{"formula": "Na₄Sc₃CrO₈", "sg": "R3̄m, rhombohedral", "xc": "r2SCAN+U", "m_h* (ab plane) [m0]": 3.4, "m*_h,∥c [m0]": 8.5}
{"formula": "RbBiCr4O14", "sg": "P21/c", "xc": "DFT-r2SCAN", "hole effective mass m_h* at 4° from [001] [m0]": 5.9, "valence-band hole effective mass at an angle of 4° to the reciprocal axis a* [m0]": 17}
{"formula": "scotlandite (PbSO₃)", "xc": "DFT-r2SCAN", "hole effective mass m_h* at 4° from [001] [m0]": 1.2, "valence-band hole effective mass at an angle of 4° to the reciprocal axis a* [m0]": 1.9, "m_h* along b [m0]": 5.1}
{"formula": "Ac(NO3)2Br", "sg": "C2/c", "xc": "DFT-r2SCAN", "m_h* along b [m0]": 5.8, "effective mass of holes at an angle of 3° to [101̄] [m0]": 11, "effective mass of holes at an angle of 23° to [101] [m0]": 29}
{"formula": "SrYAuSe2S", "sg": "Cmcm", "xc": "DFT-r2SCAN", "m_h* along a [m0]": 0.29, "m_h* along b [m0]": 1.1, "m*_h,∥c [m0]": 1.3}
{"formula": "C₂₀H₄₀Ag₂N₂O₆S₈", "sg": "P1̄, triclinic", "xc": "r2SCAN+rVV10", "effective mass of holes at an angle of 3° to [110] [m0]": 3.2, "m_h at 18° to the (001) plane normal [m0]": 7.4, "effective mass of holes at an angle of 19° to [11̄0] [m0]": 14}
{"formula": "PdH₂Br₆", "sg": "C2/c, monoclinic", "xc": "r2SCAN+rVV10", "m_h* along a [m0]": 1.4, "out-of-plane hole effective mass (⊥ ab) [m0]": 5.3, "m_h* along b [m0]": 9.1}
{"formula": "NiCoF4", "sg": "Cmmm", "xc": "r2SCAN+U", "m*_h,∥c [m0]": 7.4, "m_h* along b [m0]": 17, "m_h* along a [m0]": 41}